Calculated properties

We ran PET-MAD-S 1.6 (machine-learned potential) on LaHS2 [P21/m] (-2% uniaxial strain along [100]) and found that its mean atomic volume is 22.2 Å³/atom.
When Cd2SnPbGe2P2As2 [P1] (-1.6% biaxial strain in the (100) plane) is calculated with MACE-MPA-0 (machine-learned potential), the mean atomic volume is 24.6 Å³/atom.
We ran SG4 on orthorhombic CuYBaSe3 [Cmcm, orthorhombic] and found that its mean atomic volume is 24.7 Å³/atom.
When rhombohedral FeCaF6 [R-3, rhombohedral] is calculated with SOGGA11 (remark: doubtful), the mean atomic volume is 16.7 Å³/atom.